Relaxed structures from a DFT study of RhCl(PF3)2 adsorbed on Rh(111) precovered with 7.6 CO per nm²

They can include metastable forms and reference structures, such as a clean host or a free molecule. Learned potentials proposed many of the starting structures, and made any amorphous part.

A slab (C12ClF6O12P2Rh101), relaxed in rev-vdW-DF2 with the first 50 atoms held:
134
Lattice="13.4753 0 0 -6.7377 11.67 0 0 0 25" pbc="T T F"
Rh 0 1.556 6
Rh 2.695 1.556 6
Rh 5.39 1.556 6
Rh 8.085 1.556 6
Rh 10.78 1.556 6
Rh -1.347 3.89 6
Rh 1.348 3.89 6
Rh 4.043 3.89 6
Rh 6.738 3.89 6
Rh 9.433 3.89 6
Rh -2.695 6.224 6
Rh 0 6.224 6
Rh 2.695 6.224 6
Rh 5.39 6.224 6
Rh 8.085 6.224 6
Rh -4.043 8.558 6
Rh -1.347 8.558 6
Rh 1.348 8.558 6
Rh 4.043 8.558 6
Rh 6.738 8.558 6
Rh -5.39 10.892 6
Rh -2.695 10.892 6
Rh 0 10.892 6
Rh 2.695 10.892 6
Rh 5.39 10.892 6
Rh 1.348 0.778 8.2
Rh 4.043 0.778 8.2
Rh 6.738 0.778 8.2
Rh 9.433 0.778 8.2
Rh 12.128 0.778 8.2
Rh 0 3.112 8.2
Rh 2.695 3.112 8.2
Rh 5.39 3.112 8.2
Rh 8.085 3.112 8.2
Rh 10.78 3.112 8.2
Rh -1.347 5.446 8.2
Rh 1.348 5.446 8.2
Rh 4.043 5.446 8.2
Rh 6.738 5.446 8.2
Rh 9.433 5.446 8.2
Rh -2.695 7.78 8.2
Rh 0 7.78 8.2
Rh 2.695 7.78 8.2
Rh 5.39 7.78 8.2
Rh 8.085 7.78 8.2
Rh -4.043 10.114 8.2
Rh -1.347 10.114 8.2
Rh 1.348 10.114 8.2
Rh 4.043 10.114 8.2
Rh 6.738 10.114 8.2
Rh 1.351 6.994 10.339
Rh 2.69 9.336 10.343
Rh 4.056 11.668 10.338
Rh 0.001 -0.001 10.361
Rh 2.698 0 10.383
Rh -1.351 2.339 10.36
Rh 4.046 2.331 10.368
Rh 6.73 2.345 10.367
Rh 9.429 2.347 10.366
Rh 1.347 2.351 10.375
Rh -2.692 4.666 10.377
Rh -0.007 4.662 10.373
Rh 2.7 4.66 10.377
Rh 5.387 4.665 10.375
Rh 8.083 4.683 10.385
Rh -1.353 7.004 10.364
Rh 4.038 7.001 10.373
Rh 6.739 7.001 10.383
Rh 9.426 7.002 10.381
Rh -5.386 9.335 10.367
Rh -2.708 9.339 10.371
Rh 5.386 9.336 10.37
Rh -0.006 9.351 10.376
Rh -1.348 11.662 10.395
Rh 1.333 11.666 10.358
Rh 0.032 6.249 12.511
Rh 2.657 6.238 12.512
Rh 1.335 8.539 12.509
Rh 2.709 10.926 12.495
Rh 5.335 10.893 12.498
Rh -0.005 1.55 12.644
Rh 5.383 1.537 12.58
Rh 10.769 1.516 12.584
Rh 2.667 1.56 12.624
Rh 8.083 1.559 12.591
Rh 6.742 3.898 12.648
Rh 5.362 6.251 12.644
Rh -1.345 8.544 12.604
Rh -4.071 8.578 12.582
Rh 6.697 8.576 12.648
Rh 0.021 10.901 12.603
Rh -1.363 3.891 12.661
Rh 4.041 3.902 12.683
Rh 9.415 3.894 12.654
Rh 1.334 3.951 12.688
Rh -2.687 6.243 12.686
Rh 8.083 6.245 12.666
Rh 4 8.571 12.718
Rh -5.418 10.905 12.656
Rh -2.665 10.875 12.682
C 12.096 2.105 14.041
C 4.029 2.232 14.02
C 1.276 0.747 14.102
C 8.113 3.019 14.069
C -2.687 4.706 14.082
C 5.369 4.777 14.078
C -2.221 7.595 14.144
C 5.338 7.863 14.107
C 7.991 9.385 14.058
C 1.229 4.035 14.532
C 8.131 6.262 14.521
C -2.695 10.795 14.531
Rh 2.411 9.532 14.645
Cl 0.428 10.92 14.936
O 12.024 2.122 15.217
O 4.109 2.174 15.198
O 8.09 2.933 15.243
O 8.093 9.314 15.231
O 1.306 0.773 15.277
O -2.675 4.68 15.261
O 5.401 4.766 15.255
O -2.28 7.691 15.311
O 5.393 7.832 15.288
F 5.255 10.878 15.54
O 1.156 4.05 15.679
O 8.163 6.262 15.667
F 2.829 6.475 15.724
O -2.742 10.755 15.677
F 0.539 7.141 15.82
P 1.973 7.783 15.909
P 3.783 10.58 16.019
F 10.102 0.343 16.489
F 4.124 9.95 17.411
F 2.071 7.908 17.468

A slab (C12ClF6O12P2Rh101), relaxed in rev-vdW-DF2 with the first 50 atoms held:
134
Lattice="13.4753 0 0 -6.7377 11.67 0 0 0 25" pbc="T T F"
Rh 0 1.556 6
Rh 2.695 1.556 6
Rh 5.39 1.556 6
Rh 8.085 1.556 6
Rh 10.78 1.556 6
Rh -1.347 3.89 6
Rh 1.348 3.89 6
Rh 4.043 3.89 6
Rh 6.738 3.89 6
Rh 9.433 3.89 6
Rh -2.695 6.224 6
Rh 0 6.224 6
Rh 2.695 6.224 6
Rh 5.39 6.224 6
Rh 8.085 6.224 6
Rh -4.043 8.558 6
Rh -1.347 8.558 6
Rh 1.348 8.558 6
Rh 4.043 8.558 6
Rh 6.738 8.558 6
Rh -5.39 10.892 6
Rh -2.695 10.892 6
Rh 0 10.892 6
Rh 2.695 10.892 6
Rh 5.39 10.892 6
Rh 1.348 0.778 8.2
Rh 4.043 0.778 8.2
Rh 6.738 0.778 8.2
Rh 9.433 0.778 8.2
Rh 12.128 0.778 8.2
Rh 0 3.112 8.2
Rh 2.695 3.112 8.2
Rh 5.39 3.112 8.2
Rh 8.085 3.112 8.2
Rh 10.78 3.112 8.2
Rh -1.347 5.446 8.2
Rh 1.348 5.446 8.2
Rh 4.043 5.446 8.2
Rh 6.738 5.446 8.2
Rh 9.433 5.446 8.2
Rh -2.695 7.78 8.2
Rh 0 7.78 8.2
Rh 2.695 7.78 8.2
Rh 5.39 7.78 8.2
Rh 8.085 7.78 8.2
Rh -4.043 10.114 8.2
Rh -1.347 10.114 8.2
Rh 1.348 10.114 8.2
Rh 4.043 10.114 8.2
Rh 6.738 10.114 8.2
Rh 10.795 0 10.343
Rh 1.347 6.996 10.341
Rh 2.695 9.341 10.343
Rh 2.699 0.001 10.38
Rh 5.401 0.001 10.416
Rh 8.075 0.001 10.369
Rh -1.351 2.337 10.365
Rh 1.35 2.341 10.377
Rh 4.049 2.328 10.371
Rh 6.728 2.339 10.376
Rh 9.425 2.344 10.366
Rh -2.693 4.663 10.379
Rh -0.002 4.656 10.376
Rh 2.697 4.669 10.361
Rh 5.39 4.667 10.365
Rh 8.081 4.673 10.37
Rh -1.354 7.005 10.367
Rh 4.041 7.006 10.366
Rh 6.753 7.002 10.382
Rh 9.43 7.001 10.387
Rh -5.384 9.335 10.365
Rh -2.703 9.345 10.381
Rh 5.391 9.337 10.371
Rh -0.002 9.36 10.362
Rh -6.737 11.666 10.365
Rh 0.037 6.249 12.517
Rh 2.653 6.243 12.504
Rh 1.331 8.537 12.5
Rh 2.716 10.907 12.51
Rh 5.341 10.893 12.5
Rh 8.088 1.55 12.612
Rh 10.775 1.527 12.599
Rh -0.005 1.555 12.648
Rh 2.672 1.572 12.575
Rh 4.016 3.905 12.586
Rh 6.706 3.915 12.584
Rh 9.389 3.881 12.609
Rh 5.361 6.264 12.634
Rh -4.04 8.554 12.633
Rh -1.334 8.557 12.59
Rh 6.716 8.57 12.636
Rh 0.027 10.888 12.604
Rh 5.384 1.566 12.687
Rh -1.356 3.898 12.675
Rh 1.369 3.936 12.695
Rh -2.671 6.224 12.713
Rh 8.09 6.202 12.662
Rh 4.019 8.57 12.71
Rh -5.409 10.895 12.663
Rh -2.675 10.906 12.688
C 12.107 2.189 14.049
C 5.307 4.74 13.998
C 1.254 0.744 14.078
C 8.78 2.686 14.114
C -2.618 7.836 14.066
C 5.346 7.786 14.097
C 7.981 9.359 14.078
C -1.964 5.048 14.208
C 5.445 1.741 14.527
C 1.433 3.955 14.54
C 8.209 6.068 14.509
C -2.775 10.877 14.534
Rh 2.433 9.465 14.644
Cl 0.381 10.706 14.955
O 1.375 0.825 15.247
O 12.024 2.159 15.226
O 5.315 4.67 15.18
O -2.555 7.926 15.241
O 8.793 2.684 15.289
O 5.413 7.771 15.278
O 8.021 9.314 15.255
O -1.936 5.053 15.377
F 5.264 10.863 15.516
O 5.486 1.84 15.671
O 1.442 3.937 15.689
O 8.276 5.994 15.653
O -2.853 10.867 15.679
F 2.851 6.44 15.825
F 0.546 7.075 15.775
P 1.968 7.735 15.922
P 3.812 10.506 16.018
F 10.114 0.241 16.554
F 4.203 9.832 17.377
F 1.976 7.912 17.48

A slab (C12ClF6O12P2Rh101), relaxed in rev-vdW-DF2 with the first 50 atoms held:
134
Lattice="13.4753 0 0 -6.7377 11.67 0 0 0 25" pbc="T T F"
Rh 0 1.556 6
Rh 2.695 1.556 6
Rh 5.39 1.556 6
Rh 8.085 1.556 6
Rh 10.78 1.556 6
Rh -1.347 3.89 6
Rh 1.348 3.89 6
Rh 4.043 3.89 6
Rh 6.738 3.89 6
Rh 9.433 3.89 6
Rh -2.695 6.224 6
Rh 0 6.224 6
Rh 2.695 6.224 6
Rh 5.39 6.224 6
Rh 8.085 6.224 6
Rh -4.043 8.558 6
Rh -1.347 8.558 6
Rh 1.348 8.558 6
Rh 4.043 8.558 6
Rh 6.738 8.558 6
Rh -5.39 10.892 6
Rh -2.695 10.892 6
Rh 0 10.892 6
Rh 2.695 10.892 6
Rh 5.39 10.892 6
Rh 1.348 0.778 8.2
Rh 4.043 0.778 8.2
Rh 6.738 0.778 8.2
Rh 9.433 0.778 8.2
Rh 12.128 0.778 8.2
Rh 0 3.112 8.2
Rh 2.695 3.112 8.2
Rh 5.39 3.112 8.2
Rh 8.085 3.112 8.2
Rh 10.78 3.112 8.2
Rh -1.347 5.446 8.2
Rh 1.348 5.446 8.2
Rh 4.043 5.446 8.2
Rh 6.738 5.446 8.2
Rh 9.433 5.446 8.2
Rh -2.695 7.78 8.2
Rh 0 7.78 8.2
Rh 2.695 7.78 8.2
Rh 5.39 7.78 8.2
Rh 8.085 7.78 8.2
Rh -4.043 10.114 8.2
Rh -1.347 10.114 8.2
Rh 1.348 10.114 8.2
Rh 4.043 10.114 8.2
Rh 6.738 10.114 8.2
Rh 1.352 6.994 10.339
Rh 2.69 9.336 10.344
Rh 4.056 11.668 10.338
Rh 2.698 -0.001 10.383
Rh -1.351 2.339 10.36
Rh 4.046 2.331 10.368
Rh 6.73 2.345 10.367
Rh 9.429 2.347 10.366
Rh 1.347 2.351 10.375
Rh -2.692 4.666 10.377
Rh -0.007 4.662 10.373
Rh 2.701 4.66 10.377
Rh 5.386 4.664 10.375
Rh 8.083 4.683 10.385
Rh -1.353 7.004 10.363
Rh 4.039 7.001 10.373
Rh 6.739 7 10.383
Rh 9.425 7.002 10.381
Rh -5.387 9.335 10.367
Rh -2.708 9.339 10.371
Rh 5.386 9.336 10.37
Rh -0.006 9.351 10.375
Rh -6.737 11.669 10.361
Rh -1.348 11.662 10.395
Rh 1.333 11.666 10.358
Rh 0.032 6.249 12.51
Rh 2.658 6.238 12.512
Rh 1.334 8.539 12.509
Rh 2.709 10.926 12.496
Rh 5.335 10.892 12.498
Rh -0.005 1.55 12.645
Rh 5.383 1.536 12.579
Rh 10.769 1.517 12.584
Rh 2.667 1.56 12.624
Rh 8.084 1.559 12.591
Rh 6.743 3.897 12.649
Rh 5.362 6.25 12.643
Rh -1.346 8.543 12.604
Rh -4.071 8.577 12.582
Rh 6.696 8.575 12.648
Rh 0.021 10.9 12.603
Rh -1.362 3.891 12.659
Rh 4.041 3.901 12.683
Rh 9.416 3.893 12.652
Rh 1.334 3.95 12.687
Rh -2.687 6.243 12.685
Rh 8.083 6.245 12.666
Rh 3.999 8.571 12.719
Rh -5.418 10.904 12.656
Rh -2.665 10.874 12.682
C 12.096 2.094 14.043
C 4.03 2.23 14.02
C 1.28 0.748 14.101
C 8.105 3.022 14.069
C -2.687 4.703 14.08
C 5.372 4.775 14.078
C -2.222 7.594 14.144
C 5.337 7.861 14.107
C 7.99 9.385 14.057
C 1.239 4.035 14.532
C 8.132 6.262 14.521
C -2.694 10.794 14.532
Rh 2.409 9.531 14.646
Cl 0.431 10.928 14.935
O 12.026 2.115 15.22
O 4.111 2.172 15.197
O 8.088 2.935 15.243
O 8.092 9.314 15.23
O 1.309 0.772 15.277
O -2.674 4.676 15.259
O 5.401 4.766 15.255
O -2.283 7.691 15.311
O 5.391 7.829 15.287
F 5.254 10.875 15.542
O 1.174 4.05 15.679
O 8.165 6.262 15.666
F 2.816 6.477 15.731
O -2.742 10.753 15.677
F 0.526 7.146 15.817
P 1.961 7.787 15.91
P 3.783 10.572 16.023
F 10.104 0.333 16.502
F 4.128 9.934 17.41
F 2.053 7.915 17.469

A slab (C12ClF6O12P2Rh101), relaxed in rev-vdW-DF2 with the first 50 atoms held:
134
Lattice="13.4753 0 0 -6.7377 11.67 0 0 0 25" pbc="T T F"
Rh 0 1.556 6
Rh 2.695 1.556 6
Rh 5.39 1.556 6
Rh 8.085 1.556 6
Rh 10.78 1.556 6
Rh -1.347 3.89 6
Rh 1.348 3.89 6
Rh 4.043 3.89 6
Rh 6.738 3.89 6
Rh 9.433 3.89 6
Rh -2.695 6.224 6
Rh 0 6.224 6
Rh 2.695 6.224 6
Rh 5.39 6.224 6
Rh 8.085 6.224 6
Rh -4.043 8.558 6
Rh -1.347 8.558 6
Rh 1.348 8.558 6
Rh 4.043 8.558 6
Rh 6.738 8.558 6
Rh -5.39 10.892 6
Rh -2.695 10.892 6
Rh 0 10.892 6
Rh 2.695 10.892 6
Rh 5.39 10.892 6
Rh 1.348 0.778 8.2
Rh 4.043 0.778 8.2
Rh 6.738 0.778 8.2
Rh 9.433 0.778 8.2
Rh 12.128 0.778 8.2
Rh 0 3.112 8.2
Rh 2.695 3.112 8.2
Rh 5.39 3.112 8.2
Rh 8.085 3.112 8.2
Rh 10.78 3.112 8.2
Rh -1.347 5.446 8.2
Rh 1.348 5.446 8.2
Rh 4.043 5.446 8.2
Rh 6.738 5.446 8.2
Rh 9.433 5.446 8.2
Rh -2.695 7.78 8.2
Rh 0 7.78 8.2
Rh 2.695 7.78 8.2
Rh 5.39 7.78 8.2
Rh 8.085 7.78 8.2
Rh -4.043 10.114 8.2
Rh -1.347 10.114 8.2
Rh 1.348 10.114 8.2
Rh 4.043 10.114 8.2
Rh 6.738 10.114 8.2
Rh 10.783 0.001 10.338
Rh 1.353 6.995 10.344
Rh 2.687 9.339 10.344
Rh 0.002 0.001 10.364
Rh -1.343 2.339 10.369
Rh 1.345 2.331 10.379
Rh 4.043 2.329 10.382
Rh 6.726 2.341 10.373
Rh 9.426 2.341 10.364
Rh -2.688 4.668 10.379
Rh -0.004 4.671 10.362
Rh 2.698 4.671 10.362
Rh 5.396 4.664 10.365
Rh 8.084 4.676 10.38
Rh -1.36 7.003 10.372
Rh 4.038 7.005 10.369
Rh 6.74 6.997 10.379
Rh 9.427 6.998 10.385
Rh -5.386 9.337 10.368
Rh -2.704 9.341 10.379
Rh -0.008 9.347 10.373
Rh 5.386 9.338 10.368
Rh -4.036 11.666 10.368
Rh -1.342 11.663 10.416
Rh 1.325 11.667 10.372
Rh 10.778 1.517 12.507
Rh 2.673 6.272 12.499
Rh 1.343 8.54 12.516
Rh 2.706 10.914 12.501
Rh 5.354 10.924 12.505
Rh 2.668 1.575 12.578
Rh 8.097 1.564 12.605
Rh -1.359 3.882 12.613
Rh 6.711 3.91 12.583
Rh 0.035 6.241 12.609
Rh 5.357 6.252 12.64
Rh -1.347 8.543 12.604
Rh -4.073 8.574 12.592
Rh 6.69 8.572 12.637
Rh -5.414 10.913 12.587
Rh 0.015 10.874 12.604
Rh -0.04 1.534 12.692
Rh 5.403 1.545 12.687
Rh 1.347 3.9 12.674
Rh 4.024 3.91 12.664
Rh 9.421 3.877 12.686
Rh -2.702 6.236 12.702
Rh 8.08 6.229 12.662
Rh 4.018 8.584 12.711
Rh -2.705 10.905 12.682
C 7.985 9.378 14.002
C 8.487 2.805 14.142
C 2.713 3.13 14.074
C 10.798 4.569 14.077
C 5.311 4.75 14.059
C 0.363 4.915 14.107
C 5.353 7.815 14.097
C -2.108 7.516 14.159
C -0.067 1.528 14.538
C 5.508 1.678 14.529
C 8.161 6.215 14.515
C -2.863 10.883 14.525
Rh 2.461 9.509 14.652
Cl 0.329 10.612 14.952
O 2.713 2.994 15.247
O 5.428 4.708 15.232
O -5.419 9.412 15.183
O 8.383 2.797 15.31
O -2.609 4.524 15.254
O 0.248 4.919 15.276
O -2.106 7.607 15.328
O 5.401 7.772 15.279
F 2.723 6.383 15.591
F 10.369 0.673 15.743
O -0.069 1.554 15.687
O 5.555 1.769 15.672
O 8.215 6.207 15.661
O -2.952 10.875 15.671
F 5.305 10.642 15.815
P 3.742 10.781 15.909
P 2.267 7.818 16.057
F 0.83 7.478 16.578
F 3.024 7.86 17.428
F 3.591 10.711 17.468

A slab (C12ClF6O12P2Rh101), relaxed in rev-vdW-DF2 with the first 50 atoms held:
134
Lattice="13.4753 0 0 -6.7377 11.67 0 0 0 25" pbc="T T F"
Rh 0 1.556 6
Rh 2.695 1.556 6
Rh 5.39 1.556 6
Rh 8.085 1.556 6
Rh 10.78 1.556 6
Rh -1.347 3.89 6
Rh 1.348 3.89 6
Rh 4.043 3.89 6
Rh 6.738 3.89 6
Rh 9.433 3.89 6
Rh -2.695 6.224 6
Rh 0 6.224 6
Rh 2.695 6.224 6
Rh 5.39 6.224 6
Rh 8.085 6.224 6
Rh -4.043 8.558 6
Rh -1.347 8.558 6
Rh 1.348 8.558 6
Rh 4.043 8.558 6
Rh 6.738 8.558 6
Rh -5.39 10.892 6
Rh -2.695 10.892 6
Rh 0 10.892 6
Rh 2.695 10.892 6
Rh 5.39 10.892 6
Rh 1.348 0.778 8.2
Rh 4.043 0.778 8.2
Rh 6.738 0.778 8.2
Rh 9.433 0.778 8.2
Rh 12.128 0.778 8.2
Rh 0 3.112 8.2
Rh 2.695 3.112 8.2
Rh 5.39 3.112 8.2
Rh 8.085 3.112 8.2
Rh 10.78 3.112 8.2
Rh -1.347 5.446 8.2
Rh 1.348 5.446 8.2
Rh 4.043 5.446 8.2
Rh 6.738 5.446 8.2
Rh 9.433 5.446 8.2
Rh -2.695 7.78 8.2
Rh 0 7.78 8.2
Rh 2.695 7.78 8.2
Rh 5.39 7.78 8.2
Rh 8.085 7.78 8.2
Rh -4.043 10.114 8.2
Rh -1.347 10.114 8.2
Rh 1.348 10.114 8.2
Rh 4.043 10.114 8.2
Rh 6.738 10.114 8.2
Rh 5.387 4.67 10.345
Rh 2.699 0.004 10.361
Rh 10.777 0.009 10.372
Rh 1.341 2.332 10.358
Rh 4.038 2.337 10.367
Rh 6.738 2.337 10.365
Rh 9.419 2.334 10.363
Rh 12.114 2.33 10.387
Rh -0.013 4.664 10.36
Rh 2.699 4.672 10.351
Rh 8.085 4.669 10.373
Rh 10.771 4.674 10.357
Rh -4.044 7.021 10.396
Rh -1.347 7.005 10.366
Rh 1.345 7.002 10.35
Rh 4.042 6.999 10.353
Rh 6.736 7.004 10.36
Rh -2.698 9.332 10.365
Rh -0.004 9.332 10.372
Rh 2.697 9.34 10.363
Rh 5.393 9.343 10.357
Rh 8.082 9.334 10.364
Rh -6.738 11.668 10.364
Rh -1.346 11.664 10.379
Rh 1.328 11.663 10.383
Rh 2.72 1.541 12.573
Rh 8.072 1.558 12.585
Rh -1.335 3.865 12.604
Rh 1.332 3.889 12.628
Rh 4.04 3.921 12.6
Rh 6.697 3.882 12.588
Rh 9.452 3.913 12.583
Rh -2.705 6.215 12.646
Rh 2.677 6.231 12.583
Rh 5.39 6.221 12.583
Rh 0 6.254 12.595
Rh 1.364 8.543 12.585
Rh -1.355 8.568 12.593
Rh 4.06 8.553 12.587
Rh 6.718 8.556 12.579
Rh -5.41 10.896 12.595
Rh -2.696 10.902 12.595
Rh 2.699 10.905 12.589
Rh 5.392 10.899 12.582
Rh 0.005 1.569 12.666
Rh 5.374 1.562 12.663
Rh 10.724 1.557 12.685
Rh 8.085 6.213 12.666
Rh -4.051 8.62 12.673
Rh 0.002 10.86 12.694
C 2.694 4.661 13.916
C 3.967 0.828 14.037
C 6.74 2.381 14.012
C 0.04 3.159 13.988
C -1.302 6.98 13.985
C 6.687 6.996 14.008
C 2.753 9.297 13.963
C -6.714 11.631 14.016
C 9.419 5.401 14.069
C 10.464 1.574 14.516
C -4.036 8.919 14.502
C -0.118 10.683 14.53
O 2.742 9.337 15.148
O 3.872 0.776 15.217
O 6.842 2.41 15.192
O -0.02 3.204 15.221
O 2.74 4.702 15.151
O 9.433 5.311 15.247
O -1.228 7.011 15.175
O 6.605 7.071 15.186
O 6.738 11.55 15.198
O -4.023 9.071 15.642
O 10.335 1.59 15.66
O -0.194 10.585 15.674
Rh 0.991 4.702 16.389
F -2.049 4.195 17.187
Cl 1.826 6.605 17.348
F 3.516 2.954 17.386
F 1.486 1.669 17.558
P 1.992 3.143 17.633
P -0.783 4.971 17.643
F -1.369 6.377 17.912
F -0.657 4.46 19.114
F 1.987 3.359 19.178
